Computed values

- WMoSSe3 [Cm], neutral Se interstitial, 24-atom cell, from the pure elements: PBE+D3(BJ) energy of formation 3.22 eV
- ordered WGe0.25Si1.75 [Amm2], neutral point defect V_{Si} (site 3 of 5), 24-site supercell, all Δμ = 0 relative to the elemental phases: PET-OMAD-S (machine-learned potential) energy of formation 2.12 eV
- RuNiAl2 [P4/mmm], neutral Ru vacancy, 32-atom cell, from the pure elements: GGA-PBE (remark: doubtful: it includes the strain energy of another functional's geometry) energy of formation 1.83 eV
- HfTiN2 [P4/mmm], neutral N vacancy (next to 4 Hf and 2 Ti), 32-atom cell, from the pure elements: GGA-PBE energy of formation 3.30 eV
- ordered GaP0.4As0.6 [I-4m2], neutral point defect V_{As} (site 1 of 2), 30-site supercell, all Δμ = 0 relative to the elemental phases: GGA-PBE energy of formation 3.10 eV
- laitakarite (Bi4Se3), neutral point defect V_{Se} (6-fold site), Se-rich case, periodic cell with 28 atoms: PET-OMat-S+D3(BJ) (machine-learned potential) energy of formation 2.09 eV
- spinel zinc orthostannate [Fd-3m], neutral point defect V_{O}, 28-site supercell, all Δμ = 0 relative to the elemental phases: MACE-MPA-0 (machine-learned potential) energy of formation 2.77 eV
- MgCuAl4O8 [F-43m], neutral point defect V_{O} (next to 3 Al and 1 Cu), 28-site supercell, all Δμ = 0 relative to the elemental phases: MACE-MPA-0 (machine-learned potential) energy of formation 4.34 eV